DFT results

Calculations on the gas-phase dissociative ionization e⁻ + MoO2Cl2(OH2) → MoO2Cl(OH2)⁺ + Cl + 2 e⁻ with B2GP-PLYP-D3(BJ)//ωB97X-D3(BJ) (remark: not checked against measurements) yield a thermochemical threshold at 0 K of 11.26 eV.
Calculations on non-resonant production of the fragment ion pair Te⁺ + SH⁻ by electron impact on gaseous Te(SH) with B2GP-PLYP-D3(BJ)//ωB97X-D3(BJ) (remark: not checked against measurements) yield a thermochemical threshold at 0 K of 8.94 eV.
Calculations on the electron-impact fragmentation of CHF3 gas into the cation CF3⁺ and the atomic anion H⁻ with r2SCAN-D4//ωB97X-D3(BJ) (remark: not checked against measurements) yield a thermochemical threshold at 0 K of 12.70 eV.
With CCSD(T)//ωB97X-D3(BJ), we obtain for the OsH3⁺ + H + 2e⁻ channel in electron ionization of gaseous OsH4 (remark: not checked against measurements) a thermochemical threshold at 0 K of 11.39 eV.
With r2SCAN-D4//ωB97X-D3(BJ), we obtain for the gas-phase dissociative electron attachment e⁻ + ZrCl3(SMe) → ZrCl2(SMe)⁻ (rearranged) + Cl (remark: not checked against measurements; a ground state's spin is unsure) a thermochemical threshold at 0 K of 3.68 eV.
Calculations on the gas-phase dissociative electron attachment e⁻ + Sn(NHMe)(NEtMe) → Sn(NHMe)⁻ + NEtMe with PBE0-D3(BJ)//ωB97X-D3(BJ) (remark: not checked against measurements) yield a thermochemical threshold at 0 K of 1.88 eV.
Calculations on the gas-phase dissociative electron attachment e⁻ + Rh(CNMe) → Rh + CNMe⁻ (as loosely held pieces) (CNMe: methyl isocyanide) with B2GP-PLYP-D3(BJ)//ωB97X-D3(BJ) (remark: not checked against measurements; a ground state's spin is unsure; an atom's spin-orbit lowering may be too small) yield a thermochemical threshold at 0 K of 2.49 eV.
With PBE0-D3(BJ)//ωB97X-D3(BJ), we obtain for the production of OH⁻ plus Ir(OH) by dissociative attachment of a free electron to vapor-phase Ir(OH)2 (remark: not checked against measurements; a ground state's spin is unsure) a thermochemical threshold at 0 K of 2.36 eV.